| crystal | symmetry | system | functional | remark | direct NMP electron capture cross section, 300 K, charge state +2 [cm²] |
|---|---|---|---|---|---|
| monoclinic HfO₂ | No. 14 | Ta interstitial defect (Taᵢ), total magnetization (μB): 1 for q = +2, 0 for q = +1 | HISS + one-dimensional multiphonon theory with HSE06 coupling | other routes probably dominate; near or past the s-wave limit, so it only shows fast capture; such values missed their lab check badly, and real capture can be far faster | 1.2e-15 |